[PBE] niobium cobalt phosphide (Nb₄CoP) in P4/mcc, neutral V_Co center, 24-atom cell, from the pure elements: formation energy = 2.7 eV
[PBEsol] α-trilithium nitride, neutral V_N center, 32-atom cell, N-rich: formation energy = 2.7 eV